DFT results

Sc₃Ni₂Zn₃ (space group Cmcm, #63) (spin-orbit: if heavy) was studied in phonons alone in r2SCAN, at 300 K, where its resistivity due to electron-phonon scattering at 300 K equals 85.10 μΩ-cm and its electronic mean free path ℓ at T = 300 K from r²SCAN, with any spin–orbit coupling correction included equals 2.1 nm.
Zr₃N (space group P6₃22, #182) was studied in r2SCAN meta-GGA, where its B0 equals 142 GPa.
Within r2SCAN meta-GGA, the (112) surface of AgCu₂SbSe₄ (space group I4̄2m, #121) is found to have an E_surf of 0.3 J/m^2.
Cu8GeS6 (space group Pna21) was studied in r2SCANh, where its computed VBM–CBM gap equals 2.0 eV.
Sn₂O₃ (space group R3̄, #148) was studied in HSE06 hybrid DFT, where its computed VBM–CBM gap equals 3.2 eV.
NbNi₂Te₃ (space group P2₁/m, #11) was studied in r2SCAN+rVV10, where its net magnetic moment μ equals 0.0 μB/atom.
Within r2SCAN meta-GGA, GaS (space group R-3m) is found to have an electron band mass of 0.49 m0.
Ca₂GeO₄ (space group Pnma, #62) (temperature: 300) was studied in Boltzmann equation in PET-MAD, on a structure that the potential relaxed and DFT didn't, where its MLIP-BTE fraction of phonon thermal conductivity arising from intermode tunneling at 300 K equals 5.08 %, its four-phonon scattering rate normalized to the total rate for heat-carrying phonons at 300 K (BTE with MLP force constants) equals 3.6 %, its phonon mean-free-path at a normalised accumulated thermal conductivity of 0.5 at 300 K (Peierls–Boltzmann equation, ML interatomic potential) equals 42.3 nm, its κL along a at 300 K (MLIP, BTE) equals 4.80 W/mK, its b-axis lattice thermal conductivity at 300 K (machine-learned interatomic potential, phonon BTE) equals 7.28 W/mK and its lattice thermal conductivity along the c axis at 300 K (BTE, MLIP) equals 8.08 W/mK. In the lab, Ca2GeO4 (cunyite, Pnma) shows a thermal conductivity of 0.03 W/(cm K) (298 K, Cr4+-doped laser crystal).